Calculated properties

When CaPdPb in #62 is calculated with r²SCAN, the density is 8.22 g/cm³, the energy above competing phases is -43 meV/atom, the cohesive energy is 3.70 eV/atom and the states at Fermi level is 0.42 per eV per atom. When SrCu4P3 in #123 is calculated with r²SCAN, the density is 5.88 g/cm³, the energy above competing phases is 9 meV/atom, the cohesive energy is 3.90 eV/atom and the states at Fermi level is 0.28 per eV per atom.